Computed values

1. InGaZnO₄ (amorphous), O atom (bonded to 1 In, 2 Ga and 1 Zn; 3.44 Å from the defect) at interstitial H (charge +1; as a hydroxyl; nearest metals Zn at 2.2 Å, Ga at 2.4 Å, In at 2.7 Å, Ga at 2.8 Å and In at 2.9 Å): r²SCAN (remark: such values missed their lab check; a learned potential made the glass) quadrupole coupling C_Q of ¹⁷O -2.45 MHz, field-gradient asymmetry η 0.32
2. glassy SiO₂ of low density, one H2O molecule, at one cell's bottleneck, centred 3.04 Å from the nearest atom of the undisturbed glass, closest contact H to O 2.51 Å: rev-vdW-DF2 on r2SCAN+rVV10 geometries (remark: not checked against measurements; the glass is a bond-switching model; one of the path's saddles is unconfirmed, so the barrier may be too low; a lower path may be missing) barrier to permeation (highest point of the easiest path through the glass, relative to the free gas) -0.26 eV, barrier to diffusion (highest point of the easiest path through the glass, relative to the lowest site) 0.24 eV